Calculated properties

Formula, Space group, Method, Density of states within about 0.2 eV of the Fermi level [states/eV per atom], Mean Fermi velocity [10⁵ m/s]
NbS, P-6m2, DFT (LDA), 0.580, 5.945